First-principles data

r2SCAN+U predicts that RbK2CeCl6 (space group P21/c) has a barycentre of the filled part of the Ce 4f band referenced to the valence band edge Ev of -0.23 eV, a Cl 3p orbital occupancy per atom of 5.6 and a barycentre of the filled part of the Cl 3p band referenced to the valence band edge Ev of -2.93 eV.
r2SCAN + SOC gives La2Zr2O5Te2 (space group I4/mmm) a valence-band spin splitting of 0.00 meV, a valence-band spin-splitting coefficient α of 0.00 eV Å, a spin splitting of the conduction band of 0.00 meV and a spin-splitting parameter α of the conduction band of 0.00 eV Å.
r2SCAN+U gives NaNiGaF6 (space group P42nm) a volume per atom of 12 Å3/atom.
r2SCAN meta-GGA gives Mg6PdAu (space group I4/mmm) a ⟨V_Bader⟩(Mg) of 13.1 Å3, a ⟨V_Bader⟩(Pd) of 37.2 Å3 and a ⟨V_Bader⟩(Au) of 38.2 Å3.
r2SCAN+rVV10 predicts that C18H24N2O4Pd (space group P-1) has a N 2p orbital occupancy per atom of 3.6, a barycentre of the filled part of the N 2p band referenced to the valence band edge Ev of -5.49 eV, a H 1s orbital occupancy per atom of 0.7, a barycentre of the filled part of the H 1s band referenced to the valence band edge Ev of -5.47 eV, a Pd 4d orbital occupancy per atom of 8.7 and a barycentre of the filled part of the Pd 4d band referenced to the valence band edge Ev of -1.44 eV.
r2SCAN meta-GGA predicts that Y3Rh2PtIn3 (space group P-62m) has an In 5s orbital occupancy per atom of 1.1, a centroid of the occupied In 5s PDOS (EF = 0) of -6.01 eV, an In 5p orbital occupancy per atom of 2.2 and a centroid of the occupied In 5p PDOS (EF = 0) of -2.72 eV.
r2SCAN meta-GGA gives CaOBr2 (space group Cm) a ⟨V_Bader⟩(Ca) of 12.9 Å3, a ⟨V_Bader⟩(O) of 15.3 Å3 and a ⟨V_Bader⟩(Br) of 34.2 Å3.
r2SCAN+rVV10 gives NiSbTe3 (space group C2/m) a DOS at the Fermi level (SOC included) of 0.54 per eV per atom.
r2SCAN+rVV10 gives C8H6Br2O4 (space group P21/c) a bulk elastic modulus of 15 GPa.
r2SCAN meta-GGA gives Zr2Fe3Ge (space group P63/mmc) an average partial charge on zirconium by Bader partitioning of 1.34 e, an average partial charge on iron by Bader partitioning of -0.54 e and an average partial charge on germanium by Bader partitioning of -1.07 e.
r2SCAN+U gives SrAm2Ti2O7 (space group I4/mmm) a maximum local spin magnetic moment μ_spin within a sphere of 5.88 μB.
r2SCAN+rVV10 gives BaAu2P (space group I-4m2) a ⟨V_Bader⟩(Ba) of 24.8 Å3, a ⟨V_Bader⟩(Au) of 27.1 Å3 and a ⟨V_Bader⟩(P) of 17.9 Å3.